* an extra Co atom in amorphous MgAl2O4, mean over cells' lowest sites: r²SCAN+rVV10 on r²SCAN geometries (remark: not checked against measurements; a learned potential made the glass) E(2+/+) - E_VBM 2.04 eV, E(+/0) - E_VBM 3.45 eV, E(0/-) - E_VBM 3.61 eV
* an extra Ir atom in amorphous GeO2, mean over cells' lowest sites: r²SCAN+rVV10 on r²SCAN geometries (remark: not checked against measurements; a learned potential made the glass) E(3+/2+) - E_VBM 0.67 eV, E(2+/+) - E_VBM 1.16 eV, E(+/0) - E_VBM 2.17 eV, E(0/-) - E_VBM 2.81 eV
* zincblende BP (F4̄3m), Pd substituting for B (Pd_B): r²SCAN with HSE06 band edges (remark: less sure for a partly filled d or f shell; a charge may not be stable) E(2+/+) - E_VBM 0.15 eV, E_CBM - E(2+/+) 1.81 eV
* ZB GaAs, S-H pair (S_As–Hᵢ), M_tot = 0 μ_B at q = +2, M_tot = 1 μ_B at q = +1, metastable state at q = +2: hybrid DFT (HSE06) (remark: one charge is never the lowest (negative U); the pair isn't bound at some charges) E(2+/+) - E_VBM 0.57 eV, E_CBM - E(2+/+) 0.78 eV
* MgZnSe2 (P-4m2), K on Zn's site, an ordered alloy: r²SCAN+rVV10 with HSE06 band edges + a polaron self-interaction correction (remark: the host's gap may be too narrow; this method missed its lab check) E(0/-) - E_VBM 0.92 eV, E_CBM - E(0/-) 2.02 eV
* additional Ir atom in organosilicate glass (SiCOH) with a 25% fraction of CH₂ bridging groups, mean of per-cell minimum-energy sites: r²SCAN+rVV10 on r²SCAN geometries (remark: not checked against measurements; the glass is a bond-switching model) E(+/0) - E_VBM 2.10 eV, E(0/-) - E_VBM 3.20 eV
* β-Ga2O3 (C2/m), vacancy of Ga next to interstitial H, on the Ga site with 4 O neighbours at a mean 1.84 Å, net spin 1 μB at charge -1 and 0 μB at charge -2, in a metastable form at charge -1: DD-r²SCAN E(-/2-) - E_VBM 2.33 eV, E_CBM - E(-/2-) 3.21 eV
* HfZrO4 (Pc), Ta on Hf's site next to a vacancy of Zr, an ordered alloy, in its lowest form at each charge: hybrid DFT (HSE06) (remark: its two charges lie on unlike sites or axes; not checked against measurements) E(3-/4-) - E_VBM 5.22 eV
* HfSiO4 (I41/amd), Ti on Hf's site, net spin 1 μB at charge -1 and 2 μB at charge -2: hybrid DFT (HSE06) E(-/2-) - E_VBM 6.37 eV, E_CBM - E(-/2-) 0.87 eV
* wurtzite AlN, Ca-vacancy pair (Ca_Al–V_Al), M_tot = 2 μ_B at q = -2, M_tot = 1 μ_B at q = -3, metastable state at q = -2: DD-r²SCAN (remark: the pair isn't bound at some charges) E(2-/3-) - E_VBM 3.18 eV, E_CBM - E(2-/3-) 3.47 eV
* ordered In₀.₂₅Al₀.₇₅As (P4̄3m), Fe in an interstitial position (Feᵢ), alloy with an ordered atomic arrangement: r²SCAN with HSE06 band edges (remark: a lower state may be missing; less sure for a partly filled d or f shell) E(2+/+) - E_VBM 0.58 eV, E_CBM - E(2+/+) 1.57 eV, E(+/0) - E_VBM 1.40 eV, E_CBM - E(+/0) 0.75 eV
* free-standing single layer of 1T-SnS₂ with one adsorbed chromium atom: r²SCAN+rVV10+SOC (remark: at one charge the adatom has sunk in, nearly as a split interstitial; such values missed their lab check) E(2+/+) - E_VBM -0.06 eV, E_CBM - E(2+/+) 2.02 eV, vacuum-referenced (+2/+1) charge transition level -7.17 eV
* ordered Mg₀.₂₅Zn₀.₇₅Se (P4̄3m), Ta substituting for Zn (Ta_Zn), alloy with an ordered atomic arrangement: r²SCAN with HSE06 band edges (remark: spin-orbit coupling matters here, and is left out; less sure for a partly filled d or f shell; an unsure finite-size correction; the host's gap may be too narrow) E(3+/2+) - E_VBM 0.58 eV, E_CBM - E(3+/2+) 2.06 eV
* single W impurity atom in fluorosilicate glass (FSG) (SiOF) with 7% F, mean of per-cell minimum-energy sites: DFT (r2SCAN) (remark: not checked against measurements; the glass is a bond-switching model) E(3+/2+) - E_VBM 0.42 eV, E(2+/+) - E_VBM 2.23 eV, E(+/0) - E_VBM 3.22 eV
* monoclinic ZrO2 (P21/c), As on O's site, on the O site with 3 Zr neighbours at a mean 2.09 Å, net spin 0 μB at charge +3 and 1 μB at charge +2, in a metastable form at charge +3: hybrid DFT (HSE06) (remark: it has rearranged away from the named sites; one charge is never the lowest (negative U)) E(3+/2+) - E_VBM 2.92 eV, E_CBM - E(3+/2+) 2.37 eV
* As on Mo's site in free-standing monolayer 2H-MoS2: r²SCAN+rVV10 (remark: such values missed their lab check) E(-/2-) - E_VBM 2.43 eV, E_CBM - E(-/2-) -0.66 eV, vacuum-referenced (-1/-2) charge transition level -3.73 eV